Relaxed structures from a DFT study of randomly placed Ni atoms on Al sites in Ni5Al3 (Cmmm); 6.2 per 100 lattice sites, or 17% of the Al sites, begun with parallel moments

They can include metastable forms, forms that only their symmetry keeps from distorting, and reference structures, such as a clean host or a free molecule. Many lattices were held, and may come from another functional. Learned potentials proposed many of the starting structures, and made any amorphous part.

A periodic cell (60 Al and 132 Ni atoms), relaxed in PBEsol with the lattice free:
192
Lattice="6.609 7.3396 -7.3469 -9.9147 3.671 -7.3467 -3.3049 11.0062 7.3436" pbc="T T T"
Al -3.32 12.635 -12.862
Ni -4.969 9.185 -11.016
Ni -1.632 9.177 -11.034
Ni -3.291 10.957 -11.028
Ni -1.676 12.839 -11.019
Ni -4.926 12.857 -10.99
Al -3.316 14.694 -11.003
Ni -4.855 7.324 -9.189
Ni -1.753 7.339 -9.188
Al -6.621 8.965 -9.202
Al 0.019 8.96 -9.199
Ni -5.018 10.976 -9.18
Ni -1.498 11.001 -9.182
Ni 1.493 11.018 -9.184
Al -3.298 12.651 -9.167
Ni -6.611 12.92 -9.162
Ni -4.842 14.676 -9.152
Ni -1.821 14.68 -9.156
Ni -5.041 18.371 -9.197
Al -3.287 9.289 -9.095
Ni -8.304 5.495 -7.366
Ni -5.01 5.521 -7.378
Ni -6.661 7.321 -7.374
Ni -3.303 7.34 -7.356
Ni -8.259 9.21 -7.37
Ni -5.013 9.159 -7.357
Al -6.609 11.076 -7.424
Ni -4.943 12.851 -7.354
Ni -6.612 14.683 -7.405
Ni -4.964 16.513 -7.353
Ni -1.592 5.52 -7.35
Ni 0.056 7.34 -7.34
Al 3.313 7.339 -7.322
Ni -1.598 9.157 -7.339
Ni 1.675 9.185 -7.332
Ni -3.295 11.015 -7.32
Al 0.003 10.998 -7.33
Ni -1.643 12.83 -7.33
Al -6.599 18.361 -7.349
Al -3.3 14.682 -7.234
Al -3.318 5.386 -5.616
Al -3.314 9.298 -5.597
Ni -8.162 3.621 -5.529
Ni -5.112 3.69 -5.536
Al 3.312 5.311 -5.48
Al -6.654 5.702 -5.528
Al 0.032 5.695 -5.498
Ni -8.454 7.348 -5.522
Ni -4.87 7.342 -5.536
Ni -1.748 7.338 -5.531
Ni 1.84 7.347 -5.473
Ni 4.83 7.291 -5.478
Al -6.631 9.004 -5.531
Al 0.024 8.975 -5.485
Al -9.909 9.396 -5.504
Al 3.336 9.39 -5.473
Ni -8.092 11.033 -5.52
Ni -5.087 11.038 -5.522
Ni -1.55 11.038 -5.504
Ni 1.532 11.019 -5.493
Ni -3.314 12.772 -5.519
Al -6.595 13.037 -5.524
Al 0.02 13.016 -5.497
Ni -8.315 14.677 -5.479
Ni -4.909 14.684 -5.517
Ni -1.68 14.676 -5.519
Al -6.601 16.329 -5.517
Al 0.019 16.346 -5.532
Ni -3.302 16.584 -5.534
Ni -8.197 18.279 -5.523
Ni -5.013 18.294 -5.523
Al -3.303 19.988 -5.537
Ni -6.615 20.212 -5.523
Al 3.324 12.71 -5.414
Al -3.307 14.687 -3.8
Al -6.617 3.677 -3.691
Ni -3.334 3.699 -3.701
Al -0.005 3.662 -3.692
Ni -4.965 5.517 -3.695
Ni -1.665 5.521 -3.681
Ni 1.664 5.509 -3.654
Ni -6.627 7.344 -3.686
Al -3.302 7.347 -3.71
Ni -0.005 7.322 -3.653
Ni -8.256 9.187 -3.672
Ni -4.96 9.178 -3.692
Ni -1.652 9.178 -3.683
Ni -9.892 11.031 -3.679
Ni -3.301 11.01 -3.726
Al 0.002 11.021 -3.657
Ni -4.929 12.847 -3.677
Ni -1.667 12.825 -3.687
Ni -8.222 12.887 -3.664
Ni -9.92 14.696 -3.704
Ni -0.023 14.66 -3.661
Ni -8.205 16.499 -3.688
Ni -4.963 16.535 -3.684
Ni -1.644 16.515 -3.699
Ni 1.595 16.492 -3.672
Ni -9.906 18.295 -3.693
Ni -3.282 18.318 -3.702
Al -6.613 18.409 -3.73
Al 3.309 7.414 -3.579
Ni -11.548 9.195 -3.633
Ni 1.646 9.204 -3.639
Ni 3.325 11.018 -3.603
Al -6.606 11.08 -3.63
Ni 1.653 12.846 -3.628
Ni -6.562 14.671 -3.623
Ni 3.304 14.675 -3.64
Ni 1.532 3.63 -1.865
Ni -1.548 3.657 -1.863
Al -9.914 12.736 -1.917
Ni -11.497 14.667 -1.867
Ni -8.316 14.661 -1.86
Ni -1.866 14.664 -1.852
Al -9.924 16.607 -1.94
Al -0.032 1.626 -1.85
Al -3.312 2.043 -1.843
Al -3.305 5.309 -1.844
Ni -0.018 5.583 -1.845
Al -6.611 5.716 -1.835
Ni -4.784 7.342 -1.848
Ni -1.784 7.313 -1.839
Ni 1.681 7.298 -1.831
Al -6.61 8.973 -1.839
Al -0.015 9.008 -1.815
Al -9.923 9.354 -1.821
Al -3.275 9.386 -1.837
Ni -8.173 11.007 -1.848
Ni -5.052 10.98 -1.849
Ni -1.491 11.015 -1.808
Ni 1.559 11.014 -1.814
Al -3.3 12.636 -1.839
Ni 3.318 12.788 -1.831
Ni -6.576 12.938 -1.847
Al -0.023 13.039 -1.819
Ni -4.784 14.652 -1.847
Ni 1.753 14.672 -1.84
Al -0.026 16.277 -1.816
Al -6.582 16.4 -1.788
Al -3.291 16.688 -1.847
Ni -1.476 18.34 -1.836
Ni 1.476 18.333 -1.834
Al -0.004 3.743 -0.072
Al -6.615 11.078 -0.072
Ni -1.644 1.838 0.005
Ni -3.297 3.687 0.024
Ni -4.936 5.502 0.011
Ni -1.674 5.531 0
Ni -6.583 7.335 -0.007
Ni -0.019 7.34 0.007
Al -3.302 7.351 0.025
Ni -8.246 9.192 0.005
Ni -4.947 9.184 -0.006
Ni -1.647 9.192 0.032
Ni 1.62 9.206 -0.002
Ni -9.909 11.001 -0.01
Ni -3.312 11.024 0.044
Ni -4.961 12.85 -0.005
Ni -1.668 12.835 0.04
Ni 1.678 12.845 -0.008
Ni -11.56 12.854 -0.017
Ni -8.284 12.869 -0.038
Ni -0.017 14.625 0.035
Al -9.931 14.693 -0.047
Ni -6.605 14.679 -0.048
Ni -1.646 16.489 0.014
Ni 1.636 16.501 0.009
Ni 3.279 18.294 0
Al 0.003 11.083 0.097
Al -3.307 14.622 0.07
Ni -1.476 3.687 1.826
Ni -8.141 10.978 1.807
Ni -5.096 11.046 1.808
Ni -3.343 12.772 1.84
Al -6.634 13.044 1.806
Ni -4.881 14.713 1.845
Ni -4.844 7.332 1.859
Ni -1.763 7.359 1.862
Al 0.009 9.065 1.906
Al -3.338 9.297 1.915
Ni -1.643 11.037 1.864
Ni 0.016 12.871 1.87
Ni -1.715 14.637 1.855
Ni -3.372 11.026 3.648
Ni -8.263 12.847 3.649
Ni -4.999 12.843 3.644
Ni -1.691 12.811 3.628
Ni -1.67 9.187 3.667
Al -6.611 11.001 3.652
Al -3.332 9.303 5.432

A periodic cell (60 Al and 132 Ni atoms, net moment 0.1 μB), relaxed in PBEsol with the lattice free:
192
Lattice="0.0006 -0.002 -11.0116 -13.2558 0.0004 0.0008 -0.0004 14.6196 0.0027" pbc="T T T"
Al -3.328 -0.003 -10.99
Ni -8.252 1.804 -11.006
Ni -4.941 1.848 -10.998
Ni -1.711 1.85 -11.007
Ni -3.314 3.725 -10.988
Ni -8.31 5.489 -10.988
Ni -4.983 5.53 -10.977
Ni -1.642 5.502 -10.994
Ni -13.199 7.3 -11.007
Al -9.931 7.331 -11.005
Ni -6.677 7.31 -10.982
Ni -3.318 7.293 -10.978
Ni -4.954 9.124 -11.004
Ni -1.63 9.093 -11.004
Ni -11.587 9.153 -11.004
Ni -8.337 9.18 -11.004
Ni -3.278 10.905 -11
Ni -9.976 11.017 -10.984
Ni -6.607 10.956 -10.989
Al -0.037 10.955 -10.998
Ni -11.648 12.79 -10.997
Ni -8.285 12.762 -10.999
Ni -4.889 12.751 -11.003
Ni -1.692 12.783 -11.002
Al -6.604 3.723 -10.928
Al -9.934 14.533 -10.945
Ni -11.508 0.017 -9.172
Al -6.586 1.63 -9.164
Al -0.043 1.645 -9.17
Al -9.942 1.977 -9.169
Ni -11.742 3.636 -9.174
Ni -8.198 3.619 -9.175
Ni -4.993 3.697 -9.177
Ni -1.568 3.707 -9.176
Al -9.939 5.275 -9.174
Ni -3.316 5.483 -9.167
Ni -6.636 5.567 -9.175
Al -13.237 5.674 -9.172
Ni -11.428 7.307 -9.172
Ni -8.408 7.291 -9.173
Ni -4.968 7.281 -9.17
Ni -1.711 7.294 -9.168
Al -13.235 8.943 -9.169
Al -6.647 9.054 -9.241
Al -3.319 9.154 -9.154
Al -9.942 9.362 -9.159
Ni -5.024 10.941 -9.174
Ni -1.552 10.935 -9.167
Ni -11.734 11.008 -9.169
Ni -8.205 11.015 -9.164
Ni -9.949 12.705 -9.165
Al -6.587 12.89 -9.238
Al -0.037 12.985 -9.161
Ni -8.36 14.611 -9.173
Ni -1.808 0.006 -9.146
Al -3.316 1.968 -9.083
Al -3.305 12.643 -9.083
Ni -4.84 14.603 -9.147
Ni -8.271 1.802 -7.351
Al -6.601 3.721 -7.415
Ni -8.304 5.488 -7.358
Ni -4.977 5.524 -7.372
Ni -1.647 5.5 -7.352
Ni -6.673 7.303 -7.377
Ni -3.32 7.299 -7.362
Ni -13.252 0.008 -7.347
Ni -3.32 0.008 -7.273
Ni -11.587 1.815 -7.34
Ni -4.993 1.829 -7.319
Ni -1.666 1.837 -7.308
Ni -9.938 3.63 -7.337
Ni -3.316 3.696 -7.32
Al -0.028 3.656 -7.335
Ni -11.578 5.463 -7.336
Ni -13.205 7.302 -7.333
Al -9.93 7.321 -7.343
Ni -5.018 9.121 -7.348
Ni -1.635 9.105 -7.334
Ni -11.586 9.16 -7.337
Ni -8.276 9.168 -7.348
Ni -3.305 10.932 -7.318
Ni -9.95 11.026 -7.339
Al -6.585 11.018 -7.286
Al -0.039 10.954 -7.328
Ni -11.638 12.757 -7.344
Ni -8.258 12.76 -7.342
Ni -4.957 12.792 -7.315
Ni -1.657 12.791 -7.306
Al -9.937 14.474 -7.338
Ni -6.632 14.562 -7.344
Ni -11.5 0.019 -5.514
Ni -1.716 0.009 -5.546
Al -6.624 1.639 -5.521
Al -0.006 1.65 -5.502
Ni -3.342 1.884 -5.549
Al -9.908 1.983 -5.519
Ni -11.729 3.636 -5.501
Ni -8.112 3.641 -5.525
Ni -5.087 3.641 -5.521
Ni -1.583 3.642 -5.498
Al -9.918 5.267 -5.507
Al -3.334 5.448 -5.513
Al -13.25 5.666 -5.507
Al -6.631 5.683 -5.522
Ni -11.422 7.307 -5.501
Ni -8.446 7.32 -5.502
Ni -4.916 7.317 -5.507
Ni -1.728 7.303 -5.508
Al -13.241 8.953 -5.505
Al -6.643 8.969 -5.514
Al -3.32 9.156 -5.511
Al -9.941 9.358 -5.515
Ni -11.716 11.006 -5.501
Ni -8.226 11.001 -5.505
Ni -4.972 10.964 -5.504
Ni -1.593 10.973 -5.503
Ni -9.945 12.71 -5.518
Ni -3.312 12.74 -5.538
Ni -6.61 12.853 -5.514
Al -0.005 12.976 -5.509
Ni -8.342 14.579 -5.514
Ni -4.955 14.577 -5.536
Al -3.321 0.005 -3.826
Ni -0.013 0.011 -3.669
Ni -11.584 1.818 -3.667
Ni -8.262 1.799 -3.666
Ni -4.974 1.842 -3.693
Ni -1.69 1.859 -3.694
Ni -9.915 3.626 -3.669
Al -6.608 3.661 -3.672
Ni -3.344 3.687 -3.707
Al -0.02 3.662 -3.674
Ni -11.57 5.463 -3.669
Ni -8.277 5.475 -3.668
Ni -5.012 5.514 -3.67
Ni -1.65 5.5 -3.673
Ni -13.212 7.3 -3.674
Al -9.926 7.321 -3.667
Ni -6.677 7.336 -3.655
Ni -3.328 7.31 -3.669
Ni -5.014 9.126 -3.665
Ni -1.631 9.104 -3.676
Ni -11.584 9.153 -3.673
Ni -8.284 9.174 -3.665
Ni -3.303 10.934 -3.694
Ni -9.953 11.015 -3.689
Al -6.595 11.021 -3.729
Al -0.031 10.955 -3.686
Ni -11.63 12.784 -3.678
Ni -8.266 12.785 -3.686
Ni -4.939 12.779 -3.698
Ni -1.671 12.776 -3.699
Al -9.933 14.54 -3.732
Ni -6.614 14.564 -3.67
Ni -1.883 0.01 -1.868
Al -3.336 2.063 -1.851
Al -3.304 12.571 -1.861
Ni -4.763 14.609 -1.866
Al -6.589 1.602 -1.833
Al -0.039 1.615 -1.844
Al -9.92 1.993 -1.83
Ni -11.744 3.633 -1.836
Ni -8.098 3.634 -1.81
Ni -5.131 3.683 -1.813
Ni -1.536 3.684 -1.838
Al -9.916 5.262 -1.829
Al -3.338 5.429 -1.835
Al -13.24 5.684 -1.83
Al -6.643 5.695 -1.813
Ni -11.416 7.308 -1.836
Ni -8.448 7.333 -1.833
Ni -4.914 7.328 -1.83
Ni -1.738 7.3 -1.83
Al -13.241 8.927 -1.834
Al -6.642 9.024 -1.755
Al -3.309 9.188 -1.844
Al -9.948 9.394 -1.835
Ni -5.063 10.939 -1.828
Ni -1.521 10.936 -1.838
Ni -11.784 10.982 -1.832
Ni -8.147 10.99 -1.835
Al -9.95 12.588 -1.836
Al -6.585 12.919 -1.769
Al -0.042 13.009 -1.844
Ni -11.432 14.617 -1.828
Ni -8.44 14.598 -1.824
Ni -0.05 0.009 -0.001
Ni -11.611 1.81 -0.004
Ni -9.941 3.622 -0.001
Al -0.024 3.658 0.001
Ni -11.57 5.465 0
Ni -6.583 14.596 0.002

A periodic cell (60 Al and 132 Ni atoms), relaxed in PBEsol with the lattice free:
192
Lattice="9.9232 -3.6651 7.3342 -9.9226 -3.6619 7.3348 3.3097 -10.9892 -7.3338" pbc="T T T"
Ni 1.478 -11.003 -5.502
Al 3.271 -9.362 -5.531
Al 6.611 -11.06 -3.737
Ni 3.292 -11.021 -3.663
Ni 1.644 -9.165 -3.672
Ni 4.939 -9.173 -3.677
Al 3.294 -7.326 -3.682
Al 0.012 -11.071 -3.602
Al 6.617 -13.014 -1.834
Ni -0.012 -12.913 -1.82
Al -3.308 -12.651 -1.827
Ni -1.538 -10.982 -1.811
Ni 1.548 -10.999 -1.799
Ni 5.119 -11.002 -1.845
Ni 8.11 -10.98 -1.849
Al 3.301 -9.37 -1.823
Al 0.039 -8.968 -1.823
Ni 1.811 -7.312 -1.832
Ni 4.784 -7.329 -1.832
Ni 1.598 -3.658 -1.821
Al 3.324 -12.707 -1.745
Al 0.029 -5.606 -1.745
Ni -0.025 -14.603 0.002
Ni 3.306 -14.65 0.003
Ni -4.978 -12.83 -0.009
Ni -1.669 -12.827 0
Ni 1.613 -12.833 0.007
Ni 5.024 -12.845 0.017
Ni 8.292 -12.828 0.004
Ni -3.326 -10.983 0
Al -0.006 -10.983 0.038
Ni 3.34 -11.009 0.014
Al 6.625 -10.993 0.015
Ni 1.671 -9.161 0.037
Ni 4.962 -9.159 0.015
Ni 8.262 -9.169 0.006
Ni -1.65 -9.135 0.014
Ni 0.035 -7.348 0.04
Al 3.294 -7.323 0.022
Ni 6.605 -7.328 0.003
Ni -1.645 -5.473 -0.008
Ni 1.712 -5.471 0.014
Ni 4.965 -5.493 0.015
Ni 0.014 -3.653 -0.046
Ni 1.665 -1.862 -0.018
Ni 4.864 -14.656 1.836
Ni 8.473 -14.668 1.834
Ni -4.89 -14.649 1.831
Ni -1.741 -14.624 1.836
Ni 1.752 -14.632 1.842
Al 3.328 -12.692 1.767
Al -3.335 -12.629 1.82
Al 9.934 -12.622 1.825
Ni -5.147 -10.981 1.807
Al -3.333 -9.331 1.8
Ni 9.934 -9.24 1.838
Ni -1.755 -7.354 1.808
Ni -4.813 -7.298 1.805
Al 0.022 -5.617 1.761
Al -3.284 -5.28 1.824
Ni -1.508 -3.67 1.825
Ni 1.57 -3.631 1.824
Ni 3.309 -1.927 1.834
Al -0.018 -1.708 1.758
Al 6.661 -13.012 1.862
Al -0.005 -12.923 1.92
Ni -1.583 -10.985 1.854
Ni 1.577 -11 1.854
Ni 5.143 -10.995 1.863
Ni 8.156 -10.947 1.858
Al 3.332 -9.372 1.863
Ni 0.004 -9.111 1.867
Al 6.628 -8.941 1.864
Ni 1.761 -7.367 1.858
Ni 4.805 -7.329 1.852
Al 6.614 -5.705 1.865
Al 3.308 -5.304 1.861
Ni 6.643 -14.671 3.649
Ni -0.012 -10.972 3.648
Ni -1.689 -9.171 3.627
Ni -4.976 -9.143 3.647
Ni -6.596 -7.298 3.641
Al -3.293 -7.319 3.638
Ni -0.014 -7.344 3.639
Ni -4.958 -5.484 3.643
Ni 1.659 -16.485 3.675
Ni -0.009 -14.636 3.672
Al 3.305 -14.581 3.7
Ni -1.717 -12.809 3.665
Ni 1.686 -12.784 3.671
Ni 4.996 -12.805 3.679
Ni 8.309 -12.817 3.678
Ni -3.367 -10.983 3.652
Ni 3.337 -11.012 3.689
Ni 9.956 -10.949 3.657
Ni 1.675 -9.178 3.659
Ni 4.949 -9.136 3.706
Ni 8.314 -9.138 3.686
Al 3.278 -7.335 3.709
Ni 6.616 -7.33 3.713
Al 9.945 -7.314 3.708
Ni -1.632 -5.494 3.66
Ni 1.629 -5.502 3.686
Ni 4.931 -5.525 3.703
Ni 8.287 -5.512 3.702
Al 0.01 -3.671 3.677
Ni 3.291 -3.662 3.666
Al 6.619 -3.742 3.75
Ni -3.3 -3.64 3.681
Ni -4.972 -1.858 3.669
Ni -1.621 -1.857 3.687
Ni 4.973 -1.864 3.66
Ni 1.62 -1.85 3.653
Al 6.636 -10.912 3.753
Al -0.007 -12.933 5.413
Al -0.025 -9.058 5.415
Al 3.326 -16.674 5.489
Al -0.013 -16.298 5.499
Ni 1.735 -14.663 5.488
Ni 4.875 -14.666 5.481
Al 6.637 -13.002 5.5
Ni 3.305 -12.736 5.496
Al -3.331 -12.628 5.495
Ni -1.555 -11 5.489
Ni 1.578 -11.011 5.487
Ni 4.999 -11.027 5.503
Ni 8.234 -10.996 5.507
Al -3.316 -9.361 5.488
Ni 6.629 -9.09 5.498
Al -6.595 -8.938 5.499
Ni -4.786 -7.323 5.49
Ni -1.801 -7.33 5.489
Ni 1.68 -7.326 5.511
Ni 4.932 -7.335 5.503
Ni 8.304 -7.335 5.504
Al -6.576 -5.681 5.5
Ni 6.619 -5.589 5.5
Al -3.319 -5.283 5.498
Ni 1.566 -3.68 5.518
Ni 5.031 -3.672 5.503
Ni 8.236 -3.703 5.493
Ni -5.099 -3.627 5.503
Ni -1.587 -3.619 5.509
Al 3.291 -9.258 5.577
Al -0.043 -5.609 5.573
Al 3.301 -5.397 5.578
Ni 1.646 -16.488 7.313
Ni -0.011 -14.61 7.335
Al 3.305 -14.585 7.258
Ni 1.639 -12.811 7.315
Ni 4.969 -12.782 7.308
Ni 3.288 -10.986 7.306
Al 6.63 -10.903 7.258
Ni -1.648 -9.171 7.329
Ni 1.563 -9.138 7.316
Ni 4.985 -9.122 7.314
Al -3.292 -7.333 7.347
Ni -0.067 -7.316 7.329
Ni 3.285 -7.327 7.294
Ni 6.634 -7.335 7.288
Ni -1.719 -5.458 7.344
Ni 1.634 -5.494 7.341
Ni 4.995 -5.545 7.319
Ni 8.278 -5.535 7.287
Al 6.629 -3.748 7.257
Ni 9.916 -3.71 7.301
Al -0.002 -11.042 7.356
Ni -6.564 -7.293 7.368
Ni -4.926 -5.501 7.354
Al -6.619 -3.74 7.392
Ni 3.344 -3.684 7.353
Ni 1.788 -14.613 9.139
Al 3.294 -12.598 9.148
Al 3.287 -9.279 9.06
Ni 1.739 -7.308 9.138
Ni 4.847 -7.336 9.145
Al 6.64 -5.721 9.148
Al -0.031 -5.619 9.115
Al 3.331 -5.367 9.093
Ni -1.513 -10.973 9.181
Ni 1.528 -10.953 9.178
Al -0.02 -8.958 9.179
Ni -4.82 -7.303 9.198
Ni -1.822 -7.323 9.199
Al -3.31 -5.297 9.191
Ni 1.659 -12.815 10.993
Ni 1.675 -9.14 11.009
Ni 0.011 -7.347 11.012
Al 3.296 -7.33 10.972
Ni 1.648 -5.489 10.981
Ni 1.784 -7.373 12.837
Ni 0.018 -9.131 12.854
